formula	space group	method	result
FrLiMgTeSe	C2221	DFT (PBEsol)	frequency of the lowest Γ-point optical mode (negative values denote imaginary frequencies) 35.45 1/cm; ε∞ (isotropic average) 4.920; orientationally averaged refractive index in the long-wavelength limit 2.218
ZrRu2Si	Fm-3m	DFT (PBEsol)	volume 14 Å³/atom